| Crystal | Symmetry | Case | Method | Remark | Result |
|---|---|---|---|---|---|
| tetragonal Sc₂RuZn₄ (100) surface | P4/nmm | 6.7 Å film | r²SCAN+SOC | doubtful: it includes the strain energy of another functional's geometry | E_surf 1.54 J m-2 |
| tetragonal TiCuSb | I4/mmm | neutral Cu monovacancy, 30-atom cell | LDA | - | D(E) averaged from about 0.4 eV below to about 0.4 eV above EF 0.645 states/eV per atom |
| triclinic Y₄Al₃GaO₁₂ | P1̄ | - | GGA-PBEsol | - | formation energy -3.31 eV per atom |
| ZrTaRu | I4mm | (100) surface, 11.1 Å film | HSE | - | calculated band gap Eg 0.00 eV |
| orthorhombic Ce₂Ni₂Sn | Immm | - | PBEsol+SOC | - | D(E) averaged from about 0.2 eV below to about 0.2 eV above EF 2.304 states/eV per atom; maximum site-projected spin moment 0.281 μ_B; maximum on-site orbital magnetic moment (absolute value) 0.185 μ_B |
| Mg3Y3IrCuZn | P3 | neutral C interstitial, 27-atom cell | r²SCAN | - | D(E) averaged from about 0.4 eV below to about 0.4 eV above EF 0.662 states/eV per atom |
| Au4Cu3In | C2/m | neutral Au-on-In antisite, 32-atom cell, from the pure elements | HSE | doubtful: it includes the strain energy of another functional's geometry | formation energy 0.58 eV |
| cubic ZrRhNiIn | F4̄3m | neutral Zr monovacancy, 32-atom cell | r²SCAN+rVV10+SOC | - | D(E) averaged from about 0.4 eV below to about 0.4 eV above EF 0.740 states/eV per atom |
| orthorhombic Mg₂Y₃Au₃Zn (010) surface | Amm2 | 13.0 Å film | GGA-PBEsol | - | D(E) averaged from about 0.2 eV below to about 0.2 eV above EF 0.816 states/eV per atom |
| triclinic Cu₃TaNbO₈ | P1 | - | HSE | not the ground state | shear modulus (VRH average) 58.15 GPa; VRH Young's modulus 149.7 GPa; maximum site-projected spin moment 0.763 μ_B; Cu₃Nb₂O₈–Cu₃Ta₂O₈ mixing energy (P1̄ endmembers as reference) 0.405 meV per atom; Hill-averaged Poisson ratio 0.287; speed of sound (longitudinal, polycrystalline) 5.471 km s⁻¹ |
| triclinic Pt₅Cu₆ | P1 | neutral Pt monovacancy (site 2 of 5), 33-atom cell | HSE | - | D(E) averaged from about 0.4 eV below to about 0.4 eV above EF 0.397 states/eV per atom |
| tetragonal Hf₂TiO₆ (001) surface | P4₂/mnm | 4.7 Å film | LDA | doubtful: it includes the strain energy of another functional's geometry | E_surf 2.79 J m-2 |
| Ir12Co2Ru | I4/m | - | GGA-PBEsol | doubtful: two programs disagree under PBEsol | magnetic moment per atom 0.15 μ_B/atom |
| monoclinic PdAgO₂ (100) surface | C2/m | 5.7 Å film | r²SCAN | - | ionization potential 4.37 eV |
| hexagonal BaCaGa₂Si₂ | P6₃/mmc | - | r²SCAN | - | cell parameter a 4.174 angstrom; unit cell dimension c 19.05 angstrom |
| monoclinic Au₄Ag₂Li₃ | C2/m | - | GGA-PBEsol | - | formation energy -0.34 eV per atom |
| triclinic NbSe₂IBr | P1̄ | - | HSE12s | doubtful | directionally averaged hole effective mass (harmonic mean) 1.330 mₑ |
| La3Ir2PtSn3 | P-62m | (10-10) surface, 19.4 Å film | GGA-PBEsol | - | vacuum work function 2.84 eV |
| rhombohedral Y₄TeSe₂ | R3̄m | P atom occupying a Se lattice site, 12.5% P | r²SCAN | - | D(E) averaged from about 0.4 eV below to about 0.4 eV above EF 0.570 states/eV per atom |
| orthorhombic K₂TaNbO₆ | Imm2 | - | r²SCAN | - | cell parameter a 5.675 angstrom; b 7.960 angstrom; unit cell dimension c 5.687 angstrom |
| orthorhombic ruthenium diboride | - | Cu atom occupying a Ru lattice site, 1 in 8 | GGA-PBEsol | - | D(E) averaged from about 0.4 eV below to about 0.4 eV above EF 0.291 states/eV per atom |
| cubic Pd₂P (111) surface | Fm3̄m | 9.8 Å film | PBEsol+DMFT | - | calculated band gap Eg 0.00 eV |
| monoclinic Y₂SiMoO₈ | C2 | neutral Y monovacancy (site 2 of 2), 24-atom cell, from the pure elements | GGA-PBEsol | doubtful: it relaxed to a cell whose proportions differ from the given one's by over 8% | formation energy 14.21 eV |
| Ti3VC2N2 | P4/mmm | Sn substituting for V, 1 in 4 | GGA-PBEsol | - | D(E) averaged from about 0.4 eV below to about 0.4 eV above EF 0.395 states/eV per atom |
| orthorhombic germanium oxide | Ima2 | neutral Cu at an interstitial site, 36-atom cell, Ge-rich | PET-OMat-S+D3(BJ) (machine-learned potential) | - | formation energy 1.65 eV |
| trigonal Ti₆Bi₂N (0001) surface | P3̄m1 | 4.8 Å film | vdW-DF2 | - | vacuum work function 4.23 eV |
| half-Heusler YbPdBi (110) surface | - | 11.7 Å film | HSE | - | calculated band gap Eg 0.00 eV |
| tetragonal Ta₃S₂ | I4/mmm | - | LDA | doubtful | D(E) averaged from about 0.4 eV below to about 0.4 eV above EF 0.565 states/eV per atom |
| tetragonal MgCd₆ZnS₈ | P4̄2m | - | r²SCAN | - | cell parameter a 5.789 angstrom; unit cell dimension c 11.58 angstrom |
| TaPt2Se6 | P-3m1 | V substituting for Ta, 1 in 4 | r²SCAN | doubtful: it includes the strain energy of another functional's geometry | substitutional energy -0.51 eV |
| tetragonal Y₅Ru₄Ga | P4/mmm | neutral Y monovacancy (13-fold site), 40-atom cell, from the pure elements | GGA-PBEsol | - | formation energy 3.25 eV |
| rhombohedral Ba₃CaPt₆Cu₂ | R3m | - | GGA-PBEsol | - | D(E) averaged from about 0.4 eV below to about 0.4 eV above EF 0.416 states/eV per atom; shear modulus (VRH average) 41.30 GPa; VRH Young's modulus 110.3 GPa; ω_max(Γ) of the simulation cell 205.6 cm-1; Ca₂Pt₃Cu–Ba₂Pt₃Cu mixing energy (R3̄m endmembers as reference) 13.38 meV per atom; Hill-averaged Poisson ratio 0.335 |